DFT results

Compound & Space group & Theory & m$_{e}$* [m_e] \\
\hline
trigonal lanthanum yttrium oxide & P3m1, No. 156 & r2SCAN meta-GGA & 1.19 \\